tetragonal Ba₂Sr₂Au₂O in I4/mmm, no. 139
functional: r²SCAN
remark: doubtful: the cell and its end members may not have kept one structure
alloy formation enthalpy from the I4/mmm parent compounds Ba₄Au₂O and Sr₄Au₂O: 69.02 meV per atom